DFT results

| formula | space group | case | method | remark | result |
|---|---|---|---|---|---|
| C15 V2Ta | Fd-3m, no. 227 | [110] axis strained uniaxially by -2% | HISS | - | density of states within about 0.2 eV of the Fermi energy 0.952 states/eV per atom; energy difference ΔE with respect to the unstrained lattice 0.034 meV atom⁻¹; uniaxial tensile stress (negative in compression) -0.908 GPa |
| Au5ScSi | P4/mmm, no. 123 | - | PBEsol | - | density of states within about 0.2 eV of the Fermi energy 0.467 states/eV per atom |
| HfTiS3Se | Cm | - | rev-vdW-DF2 | - | density of states within about 0.2 eV of the Fermi energy 0.141 states/eV per atom |
| Ru3Pt | Pm-3m, no. 221 | - | AM05+SOC | - | density of states within about 0.2 eV of the Fermi energy 0.992 states/eV per atom; mean Fermi velocity ⟨vF⟩ 5.968 10⁵ m/s |
| Ni3MnS4 | P-43m, no. 215 | (110) plane strained biaxially by -2.25%, remaining dimensions unchanged | HSE06 | - | density of states within about 0.2 eV of the Fermi energy 0.337 states/eV per atom; energy difference ΔE with respect to the unstrained lattice 9.481 meV atom⁻¹; avg. in-plane stress (+ = tension) -4.287 GPa |
| ScLaPt2Al2 | P-3m1 | at 8 GPa | BLYP | - | density of states within about 0.2 eV of the Fermi energy 0.679 states/eV per atom |
| Pd3Sr2Ge | R-3m, no. 166 | - | HISS | - | density of states within about 0.2 eV of the Fermi energy 0.284 states/eV per atom |
| Pt | Fm-3m | - | HSE06 | - | density of states within about 0.2 eV of the Fermi energy 1.425 states/eV per atom; mean Fermi velocity ⟨vF⟩ 5.041 10⁵ m/s |
| TiAl4 | I4/m | - | LDA (VWN) | - | density of states within about 0.2 eV of the Fermi energy 0.656 states/eV per atom |
| Ga2NSb | Pmc21, no. 26 | pressurized to 4 GPa | HSEsol+SOC | - | density of states within about 0.2 eV of the Fermi energy 0.117 states/eV per atom |
| TaHfF6 | Fm-3m, no. 225 | with the lattice vectors of HfVF6 | HSE06 | doubtful: a missing or small moment may come from starting with too little spin, or none | density of states within about 0.2 eV of the Fermi energy 0.852 states/eV per atom |
| HgSnBiAs | I212121 | - | HISS | - | density of states within about 0.2 eV of the Fermi energy 0.023 states/eV per atom |